DFT results

## (0001)-oriented Ag3CoC6N6 surface (P-31m, No. 162), half a plane of Ag termination above 3 N
r²SCAN results
computed gap at face: 3.35 eV